Computed values

compound, method, remark, energy change on adsorbing an isolated atom on the surface (negative if bound) [eV]
isolated Mo adatom on Cu(111) with 25% Co in the top layer, RPBE, the same calculation in r2SCAN+rVV10 missed its lab check on metal adatoms; functionals disagree on its spin; the added element's arrangement is assumed, -2.877
"Ti/Mo(110) (single adatom, 3% biaxial tensile strain)", RPBE, the same calculation in r2SCAN+rVV10 missed its lab check on metal adatoms, -4.678